{"compound": "MgLa7", "space_group": "#225", "system": "V_Mg^0 defect, 32-atom supercell, Mg-rich conditions", "method": "PET-OMat-S (machine-learned potential)", "formation energy [eV]": 1.61}
{"compound": "Y2CuNi3Ge4", "space_group": "P-4m2", "system": "neutral Ge vacancy (site 1 of 3), 30-atom cell", "method": "r2SCAN+rVV10", "density of states within about 0.4 eV of the Fermi level [states/eV per atom]": 0.484}
{"compound": "PtAu3", "space_group": "#187", "system": "Ag_Pt defect, substituted fraction x = 1/9", "method": "DFT (r2SCAN)", "remark": "doubtful", "density of states within about 0.4 eV of the Fermi level [states/eV per atom]": 0.411}
{"compound": "TiSn2Pt2Se10", "system": "V_Se^0 defect (next to 1 Sn and 2 Ti) in a sheet, 30-site supercell", "method": "r2SCAN+D3(BJ)-ATM", "work function [eV]": 4.91}